With r2SCAN meta-GGA, we obtain for tetragonal Co2 In1 Y3 [P4/mmm] an indium 5p occupation number per atom of 2.3 and an occupied In 5p band centre relative to EF of -2.04 eV.
With r²SCAN+rVV10, we obtain for cubic Au3 Te4 Zr1 [P-43m] a gold 5d occupation number per atom of 9.7, an occupied Au 5d band centre relative to EF of -4.30 eV, a zirconium 4d occupation number per atom of 3.1, an occupied Zr 4d band centre relative to EF of -2.29 eV, a tellurium 5s occupation number per atom of 1.9 and an occupied Te 5s band centre relative to EF of -11.19 eV.